[rigid-ion Morse (force field)] rutile GeO2, +2.4% uniaxial strain along [110], other dimensions held: strain energy per atom = 7.837 meV atom⁻¹, axial stress under uniaxial loading (tensile positive) = 10.64 GPa
[rev-vdW-DF2] Sc2AlInO6 (scandium aluminum indium oxide) (No. 14) (remark: doubtful: it includes the strain energy of another functional's geometry): alloy formation enthalpy from the Pnma parent compounds ScAlO3 and ScInO3 = 19.76 meV atom⁻¹